Computed values

| crystal | symmetry | case | functional | remark | N(E) within ~0.4 eV of E$_{F}$ [states/eV per atom] |
|---|---|---|---|---|---|
| C$_{4}$Nb$_{3}$Ta$_{5}$ | Cm, monoclinic | neutral vacant niobium site (VNb) (site 1 of 3), calculated in a cell of 36 atoms | HSE06 | - | 0.268 |
| AlNi$_{4}$U | F$\bar{4}$3m, cubic | - | HSE06 | - | 0.707 |
| GeV$_{6}$W | Pm$\bar{3}$, cubic | neutral vacant tungsten site (Va$_\text{W}$), calculated in a cell of 32 atoms | AM05 | - | 1.069 |
| Hf3Zr2V3N8 | R3m | - | GGA-PBEsol | doubtful: the cell's symmetry or starting geometry may have kept it from a lower structure | 0.543 |